DFT results

When a neutral missing Y atom in YAsTe (#129) (48-atom cell) is calculated with HISS (remark: doubtful: the cells may differ in a second way, such as a distortion that only some of them made, so their differences needn't come from the stated change), the near-Fermi-level density of states (DOS, window half-width ≈ 0.4 eV) is 0.276 states/eV per atom.
When Fe2Co2Pd4AsP3 (Fmm2) is calculated with BLYP, the near-Fermi-level density of states (DOS, window half-width ≈ 0.4 eV) is 0.658 states/eV per atom.
We ran DFT-LDA on a Pd-for-vanadium substitution in Cu3Au-type VIr3 (1 in 8) and found that its near-Fermi-level density of states (DOS, window half-width ≈ 0.4 eV) is 0.762 states/eV per atom.
We ran HISS on a neutral missing Ag atom (site 3 of 3) in Ca2Ag4ZnGa3 (#115) (30-atom cell) and found that its near-Fermi-level density of states (DOS, window half-width ≈ 0.4 eV) is 0.378 states/eV per atom.
We ran DFT (PBEsol) on ScRu4Sn6 (I-42m) and found that its near-Fermi-level density of states (DOS, window half-width ≈ 0.4 eV) is 0.598 states/eV per atom.
We ran HISS on neutral interstitial N in Mg2Ir3Zn3 (#38) (24-atom cell) and found that its near-Fermi-level density of states (DOS, window half-width ≈ 0.4 eV) is 0.296 states/eV per atom.
We ran r²SCAN+rVV10 on TiAl3-type VPt3 and found that its near-Fermi-level density of states (DOS, window half-width ≈ 0.4 eV) is 0.835 states/eV per atom, its spin polarization near the Fermi level is 35.30 % and its highest spin magnetic moment among all atomic sites is 1.255 μB. In the lab, VPt3 (phase not stated) shows an ordered moment of 1 μB (for V, 1.7 K, atomically ordered).
When a Sc-for-Sn substitution (site 2 of 2) in ordered Sn0.25Si0.25Ge0.5 (#160) (1 in 8) is calculated with DFT (PBEsol), the near-Fermi-level density of states (DOS, window half-width ≈ 0.4 eV) is 0.154 states/eV per atom.
We ran optB88-vdW on a Re-for-Hf substitution in dihafnium sulfide (#194) (1 in 16) and found that its near-Fermi-level density of states (DOS, window half-width ≈ 0.4 eV) is 0.372 states/eV per atom.
We ran DFT (r2SCAN) on Sb substituting for Sn (site 6 of 6) in Sn3Ge2 (Cm) (1 in 18) and found that its near-Fermi-level density of states (DOS, window half-width ≈ 0.4 eV) is 0.409 states/eV per atom.
When a neutral missing Zn atom in YPdZnGe2 (#119) (25-atom cell) is calculated with r²SCAN+D3(BJ), the near-Fermi-level density of states (DOS, window half-width ≈ 0.4 eV) is 0.261 states/eV per atom.
When La4Ga3Sn (#25) is calculated with HSE12s, the near-Fermi-level density of states (DOS, window half-width ≈ 0.4 eV) is 0.765 states/eV per atom.
When Zr2Ti3NbN6 (Pm) is calculated with hybrid DFT (HSE06), the near-Fermi-level density of states (DOS, window half-width ≈ 0.4 eV) is 0.318 states/eV per atom.
When Zr6Ni2Li3CuAl6 (#174) is calculated with DFT (PBEsol), the near-Fermi-level density of states (DOS, window half-width ≈ 0.4 eV) is 0.601 states/eV per atom and the mixing energy relative to Zr3NiCu2Al3 and Zr3NiLi2Al3 in the P-62m structure is 1.171 meV atom⁻¹.
When Hf substituting for V (site 2 of 4) in V3S5 (P-1) (1 in 12) is calculated with DFT (r2SCAN) (remark: doubtful), the near-Fermi-level density of states (DOS, window half-width ≈ 0.4 eV) is 0.430 states/eV per atom, the spin polarization near the Fermi level is 33.85 %, the net spin magnetization integrated over the cell is 12.01 μB and the highest spin magnetic moment among all atomic sites is 1.817 μB.
When In2Ga2SeTe3 (#8) is calculated with vdW-DF-C09, the near-Fermi-level density of states (DOS, window half-width ≈ 0.4 eV) is 0.396 states/eV per atom.